When B at the Ir(111)/TiN(111) coincidence interface with Ti-terminated TiN (1 solute per 1.02 nm², 16:13 surface unit cell match, twist angle 13.9°, TiN strain 0.8% and 0.8%) is calculated with RPBE (remark: the same calculation in r2SCAN missed its lab check; an idealized interface, with no sites tried inside the TiN; the conductor would break within itself first), the change in ideal work of separation per segregant atom, Rice-Wang thermodynamic model, segregant on the TiN fracture surface (negative if embrittling) is 0.74 eV.

When Th at the fcc Ir Σ5 (210)[001] symmetric tilt GB (solute coverage of one atom per 0.83 nm²) is calculated with RPBE (remark: only its sign in r2SCAN was checked against measurements; the fracture surfaces are metastable), the Rice-Wang change in work of separation per solute atom, solute at its most stable site on either fracture surface (negative if embrittling) is -1.95 eV.

When Cl substituting for Si at the coincidence interface of B20 CoSi(001) with Ta-terminated WC-type TaN(0001) (1 solute per 1.54 nm², 8:21 surface unit cell match, twist angle 0°, TaN strain -0.5% and -1.5%) is calculated with RPBE (remark: the same calculation in r2SCAN missed its lab check; an idealized interface, with no sites tried inside the TaN; the interface was relaxed in a higher electronic state; the host has moments that may be an artifact; the conductor would break within itself first), the change in ideal work of separation per segregant atom, Rice-Wang thermodynamic model, segregant on the TaN fracture surface (negative if embrittling) is -3.28 eV.

When Ti at the Cu(111)‖3C-SiC(111) coincidence interface, SiC being Si-terminated (1 solute per 0.72 nm², 13:9 surface unit cell match, twist angle 13.9°, SiC strain -1.4% and -1.4%) is calculated with DFT (r2SCAN) (remark: this method missed its lab check; an idealized interface, with no sites tried inside the SiC; the conductor would break within itself first; includes a transfer of charge that parted faces wouldn't have), the change in ideal work of separation per segregant atom, Rice-Wang thermodynamic model, segregant on the SiC fracture surface (negative if embrittling) is 0.64 eV and the change in Griffith work of interfacial separation due to the solute, per unit area, solute on the SiC free surface after cleavage is 0.14 J/m^2.

When Cl-for-Ru substitution at the Σ5 (310)[001] symmetric tilt grain boundary in RuAl of CsCl type (solute coverage of one atom per 0.84 nm²) is calculated with RPBE (remark: not checked against measurements), the Rice-Wang change in work of separation per solute atom, solute at its most stable site on either fracture surface (negative if embrittling) is -3.52 eV.

We ran DFT (r2SCAN) on Nb in hcp Ru at the symmetric tilt grain boundary with boundary plane (10-12) and rotation axis [1-210] (solute coverage of one atom per 0.69 nm²) (remark: only its sign was checked against measurements) and found that its Rice-Wang change in work of separation per solute atom, solute at its most stable site on either fracture surface (negative if embrittling) is 0.06 eV and its ΔW_sep (solute at its lowest-energy fracture-surface site) is 0.01 J/m^2.

We ran DFT (PBEsol) on Cl at the coincidence interface of Cu(111) with Ta-terminated WC-type TaN(0001) (one solute atom per 0.66 nm², matched at 4:3 surface cells, rotated by 30°, TaN strained by -0.6% and -0.6%) (remark: the same calculation in r2SCAN missed its lab check; an idealized interface, with no sites tried inside the TaN; the conductor would break within itself first) and found that its change in ideal work of separation per segregant atom, Rice-Wang thermodynamic model, segregant on the TaN fracture surface (negative if embrittling) is -4.71 eV.

We ran RPBE on the Al3Sc(111)/N-terminated TiN(111) coincidence interface with an interstitial C atom (1 solute per 0.87 nm², 1:4 surface unit cell match, twist angle 0°, TiN strain -3.4% and -3.4%) (remark: the same calculation in r2SCAN missed its lab check; an idealized interface, with no sites tried inside the TiN; the conductor would break within itself first) and found that its change in ideal work of separation per segregant atom, Rice-Wang thermodynamic model, segregant on the Al3Sc fracture surface (negative if embrittling) is -0.68 eV.

We ran DFT (PBEsol) on Cl replacing Si at the coincidence heterointerface of the tetragonal polymorph of MoSi2, (110) face, and the Ta-terminated (0001) face of WC-prototype TaN (1 solute per 0.71 nm², 4:9 surface unit cell match, twist angle 0.1°, TaN strain 2.8% and 2.5%) (remark: the same calculation in r2SCAN missed its lab check; an idealized interface, with no sites tried inside the TaN; the conductor would break within itself first) and found that its change in ideal work of separation per segregant atom, Rice-Wang thermodynamic model, segregant on the TaN fracture surface (negative if embrittling) is -4.54 eV.

We ran DFT (r2SCAN) on interstitial O at the (112)[1-10] symmetric tilt grain boundary in θ-CuAl2 (solute coverage of one atom per 0.83 nm²) (remark: not checked against measurements; the fracture surfaces are metastable) and found that its solute-induced change in the work of separation per solute atom in the Rice-Wang model, solute staying where cleavage leaves it (negative = embrittling) is 0.12 eV, its ΔW_sep per unit area, no solute redistribution after cleavage is 0.02 J/m^2 and its bulk-to-free-surface segregation energy of an interstitial solute in CuAl2, solute left as cleaved (negative ⇒ segregation favoured) is -0.08 eV.

When Pd at the coincidence interface of Cu(111) with Ti-terminated TiN(111) (one solute atom per 0.66 nm², matched at 4:3 surface cells, rotated by 30°, TiN strained by -2.4% and -2.4%) is calculated with DFT (r2SCAN) (remark: this method missed its lab check; an idealized interface, with no sites tried inside the TiN; the conductor would break within itself first), the change in ideal work of separation per segregant atom, Rice-Wang thermodynamic model, segregant on the TiN fracture surface (negative if embrittling) is -0.03 eV and the change in Griffith work of interfacial separation due to the solute, per unit area, solute on the TiN free surface after cleavage is -0.01 J/m^2.

We ran DFT (r2SCAN) on C at the coincidence interface of Cu(111) with Ti(0001) (one solute atom per 0.66 nm², matched at 4:3 surface cells, rotated by 30°, Ti strained by -0.6% and -0.6%) (remark: this method missed its lab check; an idealized interface, with no sites tried inside the Ti; a lower, rearranged form isn't counted; the conductor would break within itself first) and found that its solute-induced change in the work of separation per solute atom in the Rice-Wang model, solute on the Ti side after fracture (negative = embrittling) is -0.76 eV and its segregation-induced change in ideal work of fracture per unit area, solute ending up on the Ti fracture surface is -0.18 J/m^2.